{"formula": "MnO2(100) [P42/mnm] grown on Si(100) [Fd-3m]", "xc": "r2SCAN+rVV10", "work of interfacial separation [J/m^2]": 3.04, "smallest cross-interface atomic separation [angstrom]": 1.63, "interface dipole [eV]": 1.92}
{"formula": "NbB(010) [Cmcm] grown on W(110) [Im-3m]", "xc": "r2SCAN+rVV10", "work of interfacial separation [J/m^2]": 5.06, "smallest cross-interface atomic separation [angstrom]": 2.64, "contact potential difference [eV]": -0.963}
{"formula": "Bi2Te3(0001) [R-3m] grown on BaMg2As2(0001) [P-3m1]", "xc": "r2SCAN+rVV10", "work of interfacial separation [J/m^2]": 0.483, "smallest cross-interface atomic separation [angstrom]": 2.94, "interface dipole [eV]": 0.450}
{"formula": "P-3m1 La2O3(0001) on P-421m BaS3(101)", "xc": "r2SCAN+rVV10", "work of interfacial separation [J/m^2]": 0.618, "smallest cross-interface atomic separation [angstrom]": 2.50, "interface dipole [eV]": 0.308}
{"formula": "CuInTe2(001) [I-42d] grown on SrTiN2(001) [P4/nmm]", "xc": "r2SCAN+rVV10", "work of interfacial separation [J/m^2]": 0.488, "smallest cross-interface atomic separation [angstrom]": 2.13, "interface dipole [eV]": 2.69}
{"formula": "VTc(100) [Pm-3m] grown on Ag3Sn(100) [Pmmn]", "xc": "r2SCAN+rVV10", "work of interfacial separation [J/m^2]": 2.94, "smallest cross-interface atomic separation [angstrom]": 2.69, "contact potential difference [eV]": -0.625}
{"formula": "BaO(100) [Fm-3m] grown on AlInN2(010) [Pmc21] [wurtzite (10-10)], fit 2", "xc": "r2SCAN+rVV10", "work of interfacial separation [J/m^2]": 1.08, "smallest cross-interface atomic separation [angstrom]": 2.17, "interface dipole [eV]": -2.51}
{"formula": "Pm-3m LuMg(110) on Fm-3m TaC(100)", "xc": "r2SCAN+rVV10", "work of interfacial separation [J/m^2]": 2.87, "smallest cross-interface atomic separation [angstrom]": 2.25, "contact potential difference [eV]": 0.199}
{"formula": "ScNiSb(100) [F-43m] grown on Ga2O3(100) [C2/m]", "xc": "r2SCAN+rVV10", "work of interfacial separation [J/m^2]": 0.946, "smallest cross-interface atomic separation [angstrom]": 1.94, "interface dipole [eV]": -0.555}
{"formula": "Ag(111) [Fm-3m] grown on WS2(0001) [P63/mmc], fit 2", "xc": "r2SCAN+rVV10", "remark": "this method failed a lab check: work of separation", "work of interfacial separation [J/m^2]": 0.653}
{"formula": "AgInS2(101) [I-42d] grown on CuGaSe2(101) [I-42d], fit 2", "xc": "r2SCAN+rVV10", "work of interfacial separation [J/m^2]": 1.38, "smallest cross-interface atomic separation [angstrom]": 2.26, "interface dipole [eV]": 0.188}
{"formula": "SrPd2(110) [Fd-3m] grown on HfSiO4(101) [I41/amd]", "xc": "r2SCAN+rVV10", "remark": "this method failed a lab check: work of separation", "work of interfacial separation [J/m^2]": 1.74}
{"formula": "Bi2Te3(0001) [R-3m] grown on BiOF(001) [P4/nmm]", "xc": "r2SCAN+rVV10", "work of interfacial separation [J/m^2]": 0.301, "smallest cross-interface atomic separation [angstrom]": 3.36, "interface dipole [eV]": -0.174}
{"formula": "Fm-3m HfC(100) on F-43m ErAuSn(100)", "xc": "r2SCAN+rVV10", "remark": "this method failed a lab check: work of separation", "work of interfacial separation [J/m^2]": 1.32}
{"formula": "GaTe(20-1) [C2/m] grown on ZnTe(100) [F-43m]", "xc": "r2SCAN+rVV10", "work of interfacial separation [J/m^2]": 0.205, "smallest cross-interface atomic separation [angstrom]": 2.88, "interface dipole [eV]": -0.552}
{"formula": "Pm-3n Cr3Si(100) on Fd-3m ScNi2(100)", "xc": "r2SCAN+rVV10", "work of interfacial separation [J/m^2]": 4.24, "smallest cross-interface atomic separation [angstrom]": 2.22, "contact potential difference [eV]": -0.276}
{"formula": "Ag(110) [Fm-3m] grown on ZrMo2O8(001) [C2/c]", "xc": "r2SCAN+rVV10", "remark": "this method failed a lab check: work of separation", "work of interfacial separation [J/m^2]": 0.667}
{"formula": "AgYTe2(100) [P-421m] grown on BAsO4(100) [I-4]", "xc": "r2SCAN+rVV10", "work of interfacial separation [J/m^2]": 0.803, "smallest cross-interface atomic separation [angstrom]": 2.18, "interface dipole [eV]": -0.406}
{"formula": "I41/a BaWO4(101) on R-3m Sb2Te3(0001)", "xc": "r2SCAN+rVV10", "work of interfacial separation [J/m^2]": 0.278, "smallest cross-interface atomic separation [angstrom]": 3.24, "interface dipole [eV]": -0.434}
{"formula": "GaP(110) [F-43m] grown on Rb2S5(001) [P212121]", "xc": "r2SCAN+rVV10", "work of interfacial separation [J/m^2]": 0.355, "smallest cross-interface atomic separation [angstrom]": 2.43, "interface dipole [eV]": 1.40}
{"formula": "I-42d AgInSe2(101) on R-3 CaPdF6(01-12)", "xc": "r2SCAN+rVV10", "work of interfacial separation [J/m^2]": 0.574, "smallest cross-interface atomic separation [angstrom]": 2.08, "interface dipole [eV]": -0.970}
{"formula": "OsSb2(110) [Pnnm] grown on Ge(110) [Fd-3m]", "xc": "r2SCAN+rVV10", "work of interfacial separation [J/m^2]": 1.56, "smallest cross-interface atomic separation [angstrom]": 2.59, "interface dipole [eV]": -0.327}
{"formula": "Imma MgB7(011) on C2/m AlWO4(20-1)", "xc": "r2SCAN+rVV10", "work of interfacial separation [J/m^2]": 1.93, "smallest cross-interface atomic separation [angstrom]": 1.45, "interface dipole [eV]": -1.14}
{"formula": "HfTe5(010) [Cmcm] grown on Cu(100) [Fm-3m]", "xc": "r2SCAN+rVV10", "work of interfacial separation [J/m^2]": 0.967, "smallest cross-interface atomic separation [angstrom]": 2.42, "contact potential difference [eV]": -0.148}
{"formula": "I41/amd TiO2(101) on Cmcm MgTi2O5(001)", "xc": "r2SCAN+rVV10", "work of interfacial separation [J/m^2]": 1.33, "smallest cross-interface atomic separation [angstrom]": 1.96, "interface dipole [eV]": 2.22}
{"formula": "GeS(001) [Pnma] grown on BaSnO3(110) [Pm-3m]", "xc": "r2SCAN+rVV10", "work of interfacial separation [J/m^2]": 0.678, "smallest cross-interface atomic separation [angstrom]": 1.83, "interface dipole [eV]": -0.487}
{"formula": "Mo2GaC(10-10) [P63/mmc] grown on ZrCoBi(110) [F-43m]", "xc": "r2SCAN+rVV10", "remark": "this method failed a lab check: work of separation", "work of interfacial separation [J/m^2]": 1.91}
{"formula": "Sr2PdO3(001) [Immm] grown on SrTiO3(110) [Pm-3m]", "xc": "r2SCAN+rVV10", "work of interfacial separation [J/m^2]": 0.713, "smallest cross-interface atomic separation [angstrom]": 2.42, "interface dipole [eV]": -1.37}
{"formula": "Nb3Ge(110) [Pm-3n] grown on LaAlO3(11-20) [R-3c]", "xc": "r2SCAN+rVV10", "remark": "this method failed a lab check: work of separation", "work of interfacial separation [J/m^2]": 2.22}
{"formula": "Fm-3m Al(111) on P-3m1 SrMg2Sb2(0001), fit 2", "xc": "r2SCAN+rVV10", "remark": "this method failed a lab check: work of separation", "work of interfacial separation [J/m^2]": 0.787}
{"formula": "Zr5Al3C(10-10) [P63/mcm] grown on ZrRu(110) [Pm-3m]", "xc": "r2SCAN+rVV10", "work of interfacial separation [J/m^2]": 4.19, "smallest cross-interface atomic separation [angstrom]": 2.49, "contact potential difference [eV]": 0.278}
{"formula": "InGaO3(11-20) [P63/mmc] grown on InN(11-20) [P63mc]", "xc": "r2SCAN+rVV10", "work of interfacial separation [J/m^2]": 2.73, "smallest cross-interface atomic separation [angstrom]": 1.92, "interface dipole [eV]": -0.104}